Compound  Symmetry  System  Functional  Remark  Result
rhombohedral CdGa2O4  R3m  shear strain of +1.5% between the [1-100] and [0001] directions  GFN1-xTB (tight binding)  -  strain energy 1.287 meV atom⁻¹; shearing stress 0.161 GPa
tetragonal VMnN  I4_1md  under uniaxial strain of +4.5% in the [100] direction  PBE  doubtful  lattice parameter c 7.601 angstrom; crystal density 6.391 g/cc; average distance from each atom to its closest neighbor 1.927 angstrom; shortest Mn–neighbor distance in the first coordination shell 1.948 angstrom; maximum first-shell bond length around manganese 2.081 angstrom; mean transverse strain ε_trans -1.428 %
Sn2ZnF6  Immm  -  PET-MAD-S 1.6 (machine-learned potential)  doubtful: it includes the strain energy of another functional's geometry  formation energy per atom -2.4 eV atom⁻¹
tetragonal ordered Ti0.5Zr0.5O2  I4_1/a  -  rigid-ion Morse (force field)  -  atomic volume 11 Å3/atom